DFT results

coesite (silicon(IV) oxide) (ε_biax = -1.2% in the (100) plane) was studied in non-SCC DFTB (tight binding), where its strain energy per atom equals 1.747 meV atom⁻¹ and its mean in-plane normal stress in the tension-positive convention equals -2.087 GPa.
Zn2HgAsI3 (space group Pm) (+2.4% biaxial strain in the (010) plane) was studied in LDA, where its strain energy per atom equals 4.619 meV atom⁻¹ and its mean in-plane normal stress in the tension-positive convention equals 0.923 GPa.
Au₂Pd₃Zr (space group Cmmm) (ε_biax = +1% in the (001) plane) was studied in EAM (force field), where its strain energy per atom equals 0.438 meV atom⁻¹ and its mean in-plane normal stress in the tension-positive convention equals 0.390 GPa.
ordered MgSiP₀.₅Sb₀.₅As (space group C2) (ε_biax = +1.5% in the (001) plane) was studied in r²SCAN, where its strain energy per atom equals 3.767 meV atom⁻¹ and its mean in-plane normal stress in the tension-positive convention equals 1.644 GPa.
CdN6 (space group C2) (-2.4% uniaxial strain along [100]) was studied in LDA, where its strain energy per atom equals 1.028 meV atom⁻¹ and its stress along the uniaxial loading direction (positive for tension) equals -1.108 GPa.
Within r2SCAN+D3(BJ), SiP (silicon monophosphide) (space group R-3m) (ε_biax = +2% in the (0001) plane) is found to have a strain energy per atom of 10.54 meV atom⁻¹ and a mean in-plane normal stress in the tension-positive convention of 4.096 GPa.
AlGa₂PSb₂ (space group P3m1) (ε_biax = -2% in the (10-10) plane) was studied in HISS, where its strain energy per atom equals 9.670 meV atom⁻¹ and its mean in-plane normal stress in the tension-positive convention equals -3.084 GPa.
ordered GaSe₀.₅S₀.₅ (space group R3m) (+1% uniaxial deformation along [1-100], cell otherwise fixed) was studied in SevenNet-l3i5+D3(BJ) (machine-learned potential), where its strain energy per atom equals 0.648 meV atom⁻¹ and its stress along the uniaxial loading direction (positive for tension) equals 0.895 GPa.
Within CHGNet 0.3.0 (machine-learned potential), ordered Ba₀.₅Sr₀.₅CaOTe (space group P3m1) (ε_biax = +3.6% in the (0001) plane) is found to have a strain energy per atom of 11.03 meV atom⁻¹ and a mean in-plane normal stress in the tension-positive convention of 1.531 GPa.
WTe₂ (tungsten(IV) telluride) (space group R3m) (ε_biax = -1.5% in the (0001) plane) was studied in rev-vdW-DF2, where its strain energy per atom equals 5.973 meV atom⁻¹ and its mean in-plane normal stress in the tension-positive convention equals -2.325 GPa.
Within GGA-PBEsol, AgLaOSe (space group P4/nmm) (uniaxially strained by -1% along [001]) is found to have a strain energy per atom of 0.355 meV atom⁻¹ and a stress along the uniaxial loading direction (positive for tension) of -0.588 GPa.
GaS (space group Pnnm) (+2% uniaxial strain along [100]) was studied in r2SCAN+D4, where its strain energy per atom equals 0.200 meV atom⁻¹ and its stress along the uniaxial loading direction (positive for tension) equals 0.156 GPa.